With DFT (r2SCAN), we obtain for H_i in a-InGaZnO4 (charge +1, hydroxyl O bonded to Ga at 1.88 Å and Zn at 2.09 and 2.25 Å, next O at 2.32 Å from H) (remark: a learned potential made the glass; this method's wavenumbers just missed their lab check) a calculated harmonic O-H stretch frequency of 3604 cm^-1, an O-H bond length of 0.974 Å and a Bader net charge on hydrogen of 0.60 e.